First-principles data

Formula & Case & Theory & Remark & Result \\
\hline
unsupported 12-cation-layer (011) slab cleaved from ferroelectric o-Hf0.5Zr0.5O2 (Pca21) & polarization along the c axis, alternating Hf/Zr layers, per 37 Å² surface cell: 3 adsorbed H2O per side, 1 H⁺ moved from the positive to the negative side & r2SCAN+rVV10 & not checked against measurements & change from the bulk in the spacing between cation layers 1 and 2 (counted from the polarization's positive face) -7.2 %; change from the bulk in the spacing between cation layers 2 and 3 (counted from the polarization's positive face) 3.1 %; change from the bulk in the spacing between cation layers 3 and 4 (counted from the polarization's positive face) -1.0 %; change from the bulk in the spacing between cation layers 4 and 5 (counted from the polarization's positive face) 0.4 %; change from the bulk in the spacing between cation layers 5 and 6 (counted from the polarization's positive face) -0.3 %; change from the bulk in the spacing between cation layers 6 and 7 (counted from the polarization's positive face) 0.1 % \\
a free-standing (-111) film of 2 cation layers cut from monoclinic (P21/c) ZrO2 & with 4 × (O replaced by 2 F) on each face per 44 Å² cell & r2SCAN+rVV10 & not checked against measurements; it may have no barrier to the lower form; only metastable & change from the bulk in the spacing between cation layers 1 and 2 (counted from the face with the higher vacuum level) 6.7 % \\
vacuum-separated HfO2 (001) slab containing 12 cation planes and constructed from the tetragonal structure (space group P42/nmc) & clean slab, indexed to a 3.6 × 3.6 × 5.2 Å bulk cell & r2SCAN+rVV10 & this method missed its lab check & change from the bulk in the spacing between cation layers 1 and 2 (counted from the surface, mean of both faces) 2.5 %; change from the bulk in the spacing between cation layers 2 and 3 (counted from the surface, mean of both faces) 0.7 %; change from the bulk in the spacing between cation layers 3 and 4 (counted from the surface, mean of both faces) 0.4 %; change from the bulk in the spacing between cation layers 4 and 5 (counted from the surface, mean of both faces) 0.2 %; change from the bulk in the spacing between cation layers 5 and 6 (counted from the surface, mean of both faces) 0.1 %; change from the bulk in the spacing between cation layers 6 and 7 (counted from the surface, mean of both faces) 0.1 % \\